{"compound": "TaSi2", "space_group": "No. 180", "system": "freestanding [0001]-oriented nanowire, 1 nm in diameter,, 36 atoms per repeat, as Ta12Si24, 300 K, current along the wire, by projection on atomic spheres", "method": "DFT-r2SCAN", "remark": "partly reconstructed from the ideal cut", "ballistic conductance projected onto the under-coordinated atoms, normalised to the total [%]": 82.0}
{"compound": "MoP", "space_group": "No. 187", "system": "unsupported (0001) film with a thickness of 3.02 nm, made, 19 atomic layers, both faces Mo-terminated, with 5.5 O atoms/nm² adsorbed in an ordered layer on the top face, 300 K, current along [11-20], by projection on atomic spheres", "method": "DFT-r2SCAN", "fraction of the ballistic conductance carried by layer 12 from the top (P) [%]": 0.5, "fraction of the ballistic conductance carried by layer 13 from the top (Mo) [%]": 8.5, "fraction of the ballistic conductance carried by layer 14 from the top (P) [%]": 0.5, "fraction of the ballistic conductance carried by layer 15 from the top (Mo) [%]": 8.9, "fraction of the ballistic conductance carried by layer 16 from the top (P) [%]": 0.5, "fraction of the ballistic conductance carried by layer 17 from the top (Mo) [%]": 12.0}
{"compound": "Ti", "space_group": "No. 194", "system": "unsupported (10-10) film with a thickness of 1.78 nm, made, 14 atomic layers, both faces Ti-terminated and cut 0.85 Å above the next layer, 300 K, current along [1-210], by projection on atomic spheres", "method": "DFT-r2SCAN", "remark": "magnetic here, unlike the bulk, perhaps spuriously; functionals differ widely on its moments; the density wasn't fully converged; its bands differ slightly from the self-consistent ones", "layer-resolved ballistic conductance fraction (layer 13 from the top) [%]": 7.7, "layer-resolved ballistic conductance fraction (layer 14 from the top) [%]": 11.2}
{"compound": "Re", "space_group": "P63/mmc", "system": "free-standing 3.11 nm thick (10-10) film, 26 atomic layers, both faces Re-terminated and cut 0.80 Å above the next layer, 300 K, current along [1-210], by projection on atomic spheres", "method": "DFT-r2SCAN", "layer-resolved ballistic conductance fraction (layer 13 from the top) [%]": 3.5, "layer-resolved ballistic conductance fraction (layer 14 from the top) [%]": 3.5, "layer-resolved ballistic conductance fraction (layer 15 from the top) [%]": 3.6, "layer-resolved ballistic conductance fraction (layer 16 from the top) [%]": 3.6, "layer-resolved ballistic conductance fraction (layer 17 from the top) [%]": 3.5, "layer-resolved ballistic conductance fraction (layer 18 from the top) [%]": 3.5}